According to scalar-relativistic LDA, a two-atom system of uncharged K and Te in free space (lowest state found, referenced to the free atoms) (remark: not checked against measurements) has an interaction energy (0.6 Å apart) of 1007.7 eV, an interaction energy (0.7 Å apart) of 599.8 eV, an interaction energy (0.8 Å apart) of 379.5 eV, an interaction energy (0.9 Å apart) of 252.2 eV, an interaction energy (1 Å apart) of 171.9 eV and an interaction energy (1.1 Å apart) of 118.3 eV.
According to scalar-relativistic ωB97M-V, a two-atom system of uncharged Cu and Se in free space (lowest state found, referenced to the free atoms) (remark: not checked against measurements) has an interaction energy (2 Å apart) of -2.436 eV.
At the scalar-relativistic LDA level, a two-atom system of uncharged Ta and Os in free space (lowest state found, referenced to the free atoms) (remark: not checked against measurements) shows an interaction energy (0.45 Å apart) of 7312.0 eV, an interaction energy (0.5 Å apart) of 5136.4 eV, an interaction energy (0.6 Å apart) of 2589.5 eV, an interaction energy (0.7 Å apart) of 1394.9 eV, an interaction energy (0.8 Å apart) of 784.9 eV and an interaction energy (0.9 Å apart) of 451.9 eV.
According to scalar-relativistic CCSD(T), an isolated pair of neutral Na and Al atoms (lowest electronic state found, relative to the separate atoms) (remark: not checked against measurements) has an interaction energy (0.35 Å apart) of 963.3 eV, an interaction energy (0.4 Å apart) of 690.4 eV, an interaction energy (0.45 Å apart) of 514.4 eV, an interaction energy (0.5 Å apart) of 398.1 eV, an interaction energy (0.6 Å apart) of 262.1 eV and an interaction energy (0.7 Å apart) of 157.9 eV.
At the scalar-relativistic Hartree-Fock level, an isolated pair of neutral C and Zn atoms (lowest electronic state found, relative to the separate atoms) (remark: not checked against measurements) shows an interaction energy (1.5 Å apart) of 2.263 eV, an interaction energy (1.6 Å apart) of 0.869 eV and an interaction energy (1.8 Å apart) of -0.457 eV.
According to scalar-relativistic PBE0, a two-atom system of uncharged Al and Si in free space (lowest state found, referenced to the free atoms) (remark: not checked against measurements) has an interaction energy (0.9 Å apart) of 72.20 eV, an interaction energy (1 Å apart) of 49.31 eV, an interaction energy (1.1 Å apart) of 34.60 eV, an interaction energy (1.2 Å apart) of 24.56 eV, an interaction energy (1.3 Å apart) of 17.23 eV and an interaction energy (1.4 Å apart) of 11.57 eV.
At the scalar-relativistic ωB97M-V level, a two-atom system of uncharged O and Cr in free space (lowest state found, referenced to the free atoms) (remark: not checked against measurements) shows an interaction energy (0.125 Å apart) of 9512.2 eV, an interaction energy (0.15 Å apart) of 6931.2 eV, an interaction energy (0.2 Å apart) of 3974.8 eV, an interaction energy (0.25 Å apart) of 2459.5 eV, an interaction energy (0.3 Å apart) of 1624.8 eV and an interaction energy (0.35 Å apart) of 1133.2 eV.
According to scalar-relativistic MP2, a two-atom system of uncharged Y and Ag in free space (lowest state found, referenced to the free atoms) (remark: not checked against measurements; less sure, as one determinant describes the pair poorly) has an interaction energy (1.4 Å apart) of 34.06 eV.
At the scalar-relativistic CCSD(T) level, a two-atom system of uncharged Na and Os in free space (lowest state found, referenced to the free atoms) (remark: not checked against measurements) shows an interaction energy (0.45 Å apart) of 1687.8 eV, an interaction energy (0.5 Å apart) of 1226.4 eV, an interaction energy (0.6 Å apart) of 668.4 eV, an interaction energy (0.7 Å apart) of 387.6 eV and an interaction energy (0.8 Å apart) of 239.6 eV.
At the scalar-relativistic Hartree-Fock level, a two-atom system of uncharged Xe and Au in free space (lowest state found, referenced to the free atoms) (remark: not checked against measurements) shows an interaction energy (1.5 Å apart) of 43.47 eV, an interaction energy (1.6 Å apart) of 29.15 eV, an interaction energy (1.8 Å apart) of 13.24 eV, an interaction energy (2 Å apart) of 6.120 eV, an interaction energy (2.2 Å apart) of 2.955 eV and an interaction energy (2.4 Å apart) of 1.548 eV.
According to scalar-relativistic MP2, an isolated pair of neutral K and Ga atoms (lowest electronic state found, relative to the separate atoms) (remark: not checked against measurements) has an interaction energy (0.5 Å apart) of 1126.6 eV, an interaction energy (0.6 Å apart) of 602.0 eV, an interaction energy (0.7 Å apart) of 349.0 eV, an interaction energy (0.8 Å apart) of 218.1 eV, an interaction energy (0.9 Å apart) of 143.3 eV and an interaction energy (1 Å apart) of 96.18 eV.
According to scalar-relativistic PBE0, a two-atom system of uncharged Cr and Ta in free space (lowest state found, referenced to the free atoms) (remark: not checked against measurements; lacks spin-orbit coupling, which matters here) has an interaction energy (1.6 Å apart) of 2.519 eV, an interaction energy (1.8 Å apart) of -0.350 eV and an interaction energy (2 Å apart) of -1.036 eV.
At the scalar-relativistic PBE0 level, a two-atom system of uncharged Cl and As in free space (lowest state found, referenced to the free atoms) (remark: not checked against measurements) shows an interaction energy (1.8 Å apart) of -1.557 eV and an interaction energy (2 Å apart) of -3.032 eV.
According to scalar-relativistic MP2, an isolated pair of neutral Al and Hg atoms (lowest electronic state found, relative to the separate atoms) (remark: not checked against measurements) has an interaction energy (2 Å apart) of 1.925 eV, an interaction energy (2.2 Å apart) of 0.651 eV, an interaction energy (2.4 Å apart) of 0.063 eV and an interaction energy (2.6 Å apart) of -0.199 eV.
At the scalar-relativistic PBE0 level, a two-atom system of uncharged Ba and Bi in free space (lowest state found, referenced to the free atoms) (remark: not checked against measurements) shows an interaction energy (0.4 Å apart) of 9630.1 eV, an interaction energy (0.45 Å apart) of 6793.9 eV, an interaction energy (0.5 Å apart) of 4948.3 eV, an interaction energy (0.6 Å apart) of 2742.9 eV, an interaction energy (0.7 Å apart) of 1602.1 eV and an interaction energy (0.8 Å apart) of 988.8 eV.
According to scalar-relativistic r²SCAN, a two-atom system of uncharged C and Rb in free space (lowest state found, referenced to the free atoms) (remark: not checked against measurements) has an interaction energy (0.9 Å apart) of 72.21 eV, an interaction energy (1 Å apart) of 44.67 eV, an interaction energy (1.1 Å apart) of 27.76 eV, an interaction energy (1.2 Å apart) of 17.43 eV, an interaction energy (1.3 Å apart) of 11.10 eV and an interaction energy (1.4 Å apart) of 7.142 eV.
According to scalar-relativistic Hartree-Fock, a two-atom system of uncharged N and Re in free space (lowest state found, referenced to the free atoms) (remark: not checked against measurements) has an interaction energy (0.2 Å apart) of 8252.6 eV, an interaction energy (0.25 Å apart) of 5050.4 eV, an interaction energy (0.3 Å apart) of 3291.3 eV, an interaction energy (0.35 Å apart) of 2208.3 eV, an interaction energy (0.4 Å apart) of 1522.1 eV and an interaction energy (0.45 Å apart) of 1080.5 eV.
At the scalar-relativistic r²SCAN level, a two-atom system of uncharged Ne and Zr in free space (lowest state found, referenced to the free atoms) (remark: not checked against measurements; r2SCAN's free Zr atom has a configuration that isn't the lowest in CCSD(T)) shows an interaction energy (0.8 Å apart) of 162.1 eV, an interaction energy (0.9 Å apart) of 102.1 eV, an interaction energy (1 Å apart) of 66.84 eV, an interaction energy (1.1 Å apart) of 44.60 eV, an interaction energy (1.2 Å apart) of 29.85 eV and an interaction energy (1.3 Å apart) of 19.86 eV.
At the scalar-relativistic LDA level, a neutral Ni atom interacting with a second neutral Ni atom in vacuum (lowest state found, referenced to the free atoms) (remark: not checked against measurements) shows an interaction energy (2 Å apart) of -3.769 eV.
According to scalar-relativistic LDA, a two-atom system of uncharged He and Ca in free space (lowest state found, referenced to the free atoms) (remark: not checked against measurements) has an interaction energy (3.25 Å apart) of 0.045 eV, an interaction energy (3.5 Å apart) of 0.019 eV and an interaction energy (3.75 Å apart) of 0.005 eV.
According to scalar-relativistic LDA, a two-atom system of uncharged Fe and Te in free space (lowest state found, referenced to the free atoms) (remark: not checked against measurements) has an interaction energy (1.3 Å apart) of 39.31 eV, an interaction energy (1.4 Å apart) of 24.17 eV, an interaction energy (1.5 Å apart) of 13.96 eV, an interaction energy (1.6 Å apart) of 7.235 eV, an interaction energy (1.8 Å apart) of -0.225 eV and an interaction energy (2 Å apart) of -3.148 eV.
At the scalar-relativistic LDA level, a two-atom system of uncharged V and Rh in free space (lowest state found, referenced to the free atoms) (remark: not checked against measurements) shows an interaction energy (1.2 Å apart) of 30.97 eV, an interaction energy (1.3 Å apart) of 14.91 eV, an interaction energy (1.4 Å apart) of 5.259 eV, an interaction energy (1.5 Å apart) of -0.367 eV, an interaction energy (1.6 Å apart) of -3.521 eV and an interaction energy (1.8 Å apart) of -5.888 eV.
According to scalar-relativistic r²SCAN, an isolated pair of neutral N and Hg atoms (lowest electronic state found, relative to the separate atoms) (remark: not checked against measurements) has an interaction energy (0.2 Å apart) of 8793.0 eV, an interaction energy (0.25 Å apart) of 5450.8 eV, an interaction energy (0.3 Å apart) of 3552.5 eV, an interaction energy (0.35 Å apart) of 2389.9 eV, an interaction energy (0.4 Å apart) of 1667.5 eV and an interaction energy (0.45 Å apart) of 1200.7 eV.
At the scalar-relativistic LDA level, a two-atom system of uncharged Xe and La in free space (lowest state found, referenced to the free atoms) (remark: not checked against measurements) shows an interaction energy (2.4 Å apart) of 2.334 eV, an interaction energy (2.6 Å apart) of 0.885 eV, an interaction energy (2.8 Å apart) of 0.227 eV, an interaction energy (3 Å apart) of -0.042 eV, an interaction energy (3.25 Å apart) of -0.134 eV and an interaction energy (3.5 Å apart) of -0.134 eV.